First-principles data

| formula | case | method | result |
|---|---|---|---|
| aqueous Ge–O cleavage intermediate of GeH2(SiH3)-OH (cluster model for SiGe) with HCl as the attacking reagent | 3 further explicit waters, etchant at 1 mol/L, its parts already together, associative path; at this point: adduct | B3LYP-D4/C-PCM | Ge-O bond distance (bond to the leaving group) 2.347 Å; d(Ge–Cl) of the new bond 2.406 Å; new bond–leaving group bond angle 178 ° |
| TS2 for cleavage of the Ge–O bond of the GeO2 model cluster Ge(OH)2F-OGe(OH)3 by HF in water | 3 further explicit waters, etchant at 1 mol/L, associative path; at this point: H transfer | B3LYP-D4/C-PCM | Ge-O bond distance (bond to the leaving group) 1.809 Å; magnitude of the imaginary frequency ν‡ 554 1/cm |
| transition state 1 of the Ge(OH)F2-OGe(OH)3 + OH⁻ reaction in water (Ge–O scission, cluster model of GeO2) | 3 further explicit waters, etchant at 1 mol/L, associative path; at this point: Ge-O forms | B3LYP-D4/C-PCM | Ge-O bond distance (bond to the leaving group) 1.780 Å; magnitude of the imaginary frequency ν‡ 78 1/cm; d(Ge–O) of the forming bond 2.298 Å; angle between the incoming and leaving groups at the reaction center 85 ° |
| sixth transition state in the aqueous cleavage of the Ge-O bond of Ge(OH)2F-OSiH3 (a cluster model of SiGe's oxide) by HF with H3O⁺ | 3 further explicit waters, etchant at 1 mol/L, its parts already together, associative path; at this point: Ge-O breaks | B3LYP-D4/C-PCM | Ge-O bond distance (bond to the leaving group) 2.871 Å; magnitude of the imaginary frequency ν‡ 60 1/cm |
| Ge-O scission intermediate (GeO2 model cluster: Ge(OH)3-OGe(OH)3, etchant: Cl⁻, solvent: water) | 3 further explicit waters, etchant at 1 mol/L, associative path; at this point: adduct | B3LYP-D4/C-PCM | Ge-O bond distance (bond to the leaving group) 1.838 Å; d(Ge–Cl) of the new bond 2.527 Å; new bond–leaving group bond angle 179 ° |
| second transition state in the aqueous cleavage of the Ge-O bond of Ge(OH)3-OGe(OH)3 (a cluster model of GeO2) by two HF | 3 further explicit waters, etchant at 1 mol/L, its parts already together, associative path; at this point: H transfer | B3LYP-D4/C-PCM | Ge-O bond distance (bond to the leaving group) 1.949 Å; magnitude of the imaginary frequency ν‡ 457 1/cm |
| fourth transition state in the aqueous cleavage of the Ge-O bond of GeF3-OSiH3 (a cluster model of SiGe's oxide) by OH⁻ | 3 further explicit waters, etchant at 1 mol/L, associative path; at this point: Ge-O breaks | B3LYP-D4/C-PCM | Ge-O bond distance (bond to the leaving group) 2.903 Å; magnitude of the imaginary frequency ν‡ 63 1/cm |
| gaseous GeO2⁻ | doublet, anion of: germanium dioxide | ωB97X-D3(BJ) | distance from central Ge to ligand O 1.686 Å; angle O-Ge-O 132 ° |